HSE06-D3//r2SCAN+rVV10 run on MeOH adsorbed on fluorinated anatase TiO2(001), with 4.7 terminal F per nm², coverage 0.78 per nm², intact (remark: not checked against measurements; the real surface's reconstruction is left out) finished: adsorption energy (negative if bound) = -1.04 eV
r2SCAN+rVV10 run on PH3 on hexagonal La2O3(0001) after fluorination, bearing 15.0 F per square nanometre, coverage 0.83 × 10¹⁴ cm⁻², molecular state (remark: not checked against measurements; one of several forms of this termination; the surface is metastable, as it has a lower form) finished: adsorption energy (negative if bound) = -0.46 eV
ωB97M-V//r2SCAN+rVV10 run on trisilylamine adsorbed on β-Si3N4(0001) with 6.0 OH and 6.0 NH per nm², coverage 0.67 × 10¹⁴ cm⁻², molecular state (remark: not checked against measurements; the surface is metastable, as it has a lower form) finished: adsorption energy (negative if bound) = -0.66 eV
optB88-vdW//rev-vdW-DF2 run on N2H4 adsorbed on Ru(10-15) with a precoverage of 5.9 C2H5 nm⁻², 1.35 nm² of surface per periodic cell (remark: the same calculation in rev-vdW-DF2 missed its lab check on clean surfaces; the layer has a lower arrangement that the search missed; the search may have missed a lower arrangement of the layer) finished: adsorption energy (negative if bound) = -0.95 eV, change in adsorption energy from the clean surface (positive if weaker) = 1.05 eV
rev-vdW-DF2 run on H2 adsorbed on the Si-terminated NiSi2(111) surface precovered with 13.0 Si atoms/nm², 1.15 nm² of surface per periodic cell (remark: this method missed its lab check on clean surfaces) finished: adsorption energy (negative if bound) = -0.08 eV, change in adsorption energy from the clean surface (positive if weaker) = -0.03 eV
rev-vdW-DF2 run on IrF6 adsorbed on Al/Ir-terminated IrAl(110) precovered with 9.8 F per nm², 1.02 nm² cell (remark: this method missed its lab check on clean surfaces; the surface itself rearranges; an adsorbed state may be short-lived; it may split as it lands; the layer has a lower arrangement that the search missed; the search may have missed a lower arrangement of the layer; may include a further rebuilding of the surface) finished: adsorption energy (negative if bound) = -4.72 eV
rev-vdW-DF2 run on MoH2Cp2 adsorbed on Mo(110) precovered with 6.8 O per nm², 1.75 nm² of surface per periodic cell (remark: this method missed its lab check on clean surfaces; an adsorbate's ring lies on the surface, and has nearly left its metal) finished: adsorption energy (negative if bound) = -3.95 eV
r2SCAN+rVV10//rev-vdW-DF2 run on CH3CCH adsorbed on Al-terminated D023-ZrAl3(110) (remark: the same calculation in rev-vdW-DF2 missed its lab check) finished: adsorption energy (negative if bound) = -2.59 eV, formation energy (against CH4(g) and H2(g)) = 2.72 eV
optB88-vdW//rev-vdW-DF2 run on HCN* on Al/Ru-terminated RuAl(110) (remark: the same calculation in rev-vdW-DF2 missed its lab check) finished: adsorption energy (negative if bound) = -2.16 eV, formation energy (against CH4(g), NH3(g) and H2(g)) = 0.94 eV
RPBE-D3//r2SCAN+rVV10 run on trifluoroacetylacetone (enol) adsorbed on bare monoclinic ZrO2(-111), coverage 0.75 × 10¹⁴ cm⁻², molecular state (remark: not checked against measurements; at best metastable, as a reacted form is lower in r2SCAN+rVV10) finished: adsorption energy (negative if bound) = -1.31 eV
optB88-vdW//rev-vdW-DF2 run on atomic Cl adsorbed on Ni/Si-terminated NiSi(111) precovered with 1.9 Me-amd per nm², 1.54 nm² cell, Me-amd: N,N'-dimethylacetamidinate (remark: the same calculation in rev-vdW-DF2 missed its lab check on clean surfaces; the layer rearranges into a higher form than its reference, and a lower one may exist; the search may have missed a lower arrangement of the layer) finished: adsorption energy (negative if bound) = -3.69 eV
RPBE-D3//r2SCAN+rVV10 run on SiMe3Cl adsorbed on GaAs(100)-(2×2), ending in As-S pairs, coverage 0.78 × 10¹⁴ cm⁻², molecular state (remark: not checked against measurements) finished: adsorption energy (negative if bound) = -0.56 eV